Calculated properties

a-SiO2 (4.1 OH/nm²), reaction O-H* + Ru(dmpd)2 → O-Ru(dmpd)* + Hdmpd (Ru(dmpd)2 = bis(2,4-dimethylpentadienyl)ruthenium), in-plane cell area 1.45 nm² | ωB97M-V//r2SCAN+rVV10 (remark: r2SCAN+rVV10 missed its lab check on barriers; a higher saddle may lie on the way; a lower path may exist; one patch of a glass that a learned potential made; the saddle may be that of another motion; the slab has a lower form) | barrier height measured from the adsorbed state 1.52 eV | apparent activation energy relative to the separated reactants 0.13 eV